Compound  Case  Theory  ν_imag(TS) (lower bound) [cm-1]
α-cristobalite SiO2(101) with 4.9 single silanols per nm²  etch step (*CH2)SiF(CH3)2 + HF(g) + H2O(g) → *CH3 + H2O(g) + SiF2(CH3)2(g) (HF breaking the last Si-C back bond, with H2O as the proton's relay), 1.63 nm² cell  r2SCAN+rVV10  668